When the (100) face of BiSeBr (bismuth selenobromide) (Pnma, No. 62) (Se termination above Bi, from the bulk band edges) is calculated with HSE, the electron affinity is 3.85 eV.